crystal & space group & case & theory & remark & result \\
\hline
CaCu2Al & R3m & (11-20) surface, 8.3 Å film & DFT-HSE06 & - & calculated E_gap 0.0 eV \\
AgZnGaS3 & Cm & Se-on-S substitution (Se_S) (next to 1 Ag, 1 Ga and 2 Zn), site fraction 1/18 & r²SCAN+rVV10 & doubtful: it includes the strain energy of another functional's geometry & energy of substitution 0.4 eV \\
In5GaP5As & P3m1 & Ge-on-P substitution (Ge_P) (site 4 of 5), site fraction 1/20 & r²SCAN+rVV10 & doubtful: the moment doesn't fit the electron count, so bands are partly filled on this k-mesh & net spin magnetization integrated over the cell 0.556 μ_B; maximum site-projected spin moment 0.116 μ_B \\
AlB2-type YB2 & - & Pt-on-Y substitution (Pt_Y), site fraction 1/18 & DFT-HSE06 & - & density of states within about 0.4 eV of the Fermi energy 0.229 states/eV per atom \\